Simulation summary

1. Li2O (lithia) (Fm-3m), (1 1 1) surface, 7.9-Å-thick slab: DFT (r2SCAN) (remark: doubtful: it includes the strain energy of another functional's geometry) specific surface energy 0.63 J/m^2
2. cubic boron nitride, (1 1 0) surface, 7.6-Å-thick slab: MACE-MPA-0 (machine-learned potential) specific surface energy 2.85 J/m^2
3. WGeSi, film with its surfaces parallel to the (100) planes, around 8 angstroms thick, outermost germanium swapped out for titanium: DFT (PBEsol) workfunction 4.22 eV
4. Sn, (001) film, about 9 Å thick, with Bi for the outermost Sn: DFT (PBEsol) average nearest-neighbour interatomic distance 2.996 Å, thickness between the outermost atoms 7.895 Å, distance from a substituent to the closest unsubstituted atom of the slab 3.042 Å
5. LaSO (Cmce), (110) surface, 5.4 Å film: SevenNet-l3i5 (machine-learned potential) specific surface energy 0.80 J/m^2
6. CoFe (Cmmm), (0 1 0) surface, 8.0-Å-thick slab: DFT (LDA) total magnetic moment per atom 2.25 Bohr magnetons per atom
7. ordered Sn0.5Si0.5O2 (P21), neutral oxygen interstitial, 24 atoms per supercell: DFT (PBE) calculated largest eigenvalue gap in the neighborhood of the Fermi level 1.653 eV, calculated energy gap between occupied and unoccupied states 1.653 eV
8. CuSn4 (Ccce), (1 1 0) surface, 11.3-Å-thick slab: DFT (PBE) average nearest-neighbour interatomic distance 2.702 Å, slab thickness between the outermost nuclei 10.24 Å, minimum interatomic distance 2.670 Å